{"formula": "monoclinic C22H28F2O9", "sg": "C2, monoclinic", "xc": "r²SCAN+rVV10 shifted to the HSE06 gap", "589 nm refractive index for polarization 47° off the c-axis": 1.58, "n_b(589 nm)": 1.64, "n(589 nm) at 42° from the a axis": 1.74}